First-principles data

| crystal | space group | theory | electron-phonon interaction constant λ |
|---|---|---|---|
| LiPd2H2 | I4/mmm, no. 139 | linear response in PBEsol | 0.35 |
| ZrTc2 | Fd-3m | linear response in PBEsol | 1.59 |
| Ac2NiPd | Amm2 | linear response in PBEsol | 0.41 |
| BaC | C2/m, no. 12 | linear response in PBEsol | 0.27 |
| ScZrBeAl3 | R-3m, no. 166 | linear response in PBEsol | 0.36 |
| Zr2ReTc3 | Cmcm, no. 63 | linear response in r2SCAN | 1.01 |
| AlB2-type LuB2 | P6/mmm, no. 191 | linear response in PBEsol | 0.35 |
| epsilon-TiH2 | I4/mmm, no. 139 | linear response in PBEsol | 0.24 |
| Y3ScZn4 | Im-3m | linear response in PBEsol | 0.70 |
| LiAgBe4 | F-43m, no. 216 | linear response in PBEsol | 0.21 |
| La2AcTl | P4/mmm, no. 123 | linear response in PBEsol | 1.63 |
| Ra3Sr | Pm-3m, no. 221 | linear response in PBEsol | 0.35 |
| HfTi2 | P6/mmm, no. 191 | linear response in PBEsol | 0.47 |
| Th2Re3Al | P63/mmc, no. 194 | linear response in r2SCAN | 0.67 |
| Pb4As3 | R-3m | linear response in PBEsol | 0.45 |
| ordered BaIn1.5Ga0.5 | Cm, no. 8 | linear response in PBEsol | 0.21 |
| IrPtP | F-43m, no. 216 | linear response in PBEsol | 0.91 |
| CaAlSi | P63/mmc | linear response in PBEsol | 0.69 |
| YbTl | Pm-3m, no. 221 | linear response in PBEsol | 0.22 |
| La2Te | I4/mmm, no. 139 | linear response in PBEsol | 0.63 |
| CaPtH3 | Pm-3m | linear response in PBEsol | 0.31 |
| MgIr2Al | Fm-3m, no. 225 | linear response in PBEsol | 0.11 |
| CuBe4 | P-3m1, no. 164 | linear response in r2SCAN | 0.37 |
| Cd6In5 | P4/mmm, no. 123 | linear response in PBEsol | 0.83 |
| TiOF | P4/mmm, no. 123 | linear response in PBEsol | 0.49 |
| Li4CuBeGe2 | P-6m2 | linear response in PBEsol | 0.34 |
| Heusler Cu2ZnAl | - | linear response in PBEsol | 0.27 |
| MoGaB | Cmcm, no. 63 | linear response in PBEsol | 0.25 |
| Sc3Mg5 | Im-3m, no. 229 | linear response in PBEsol | 0.30 |
| RhHg4 | Im-3m, no. 229 | linear response in PBEsol | 0.67 |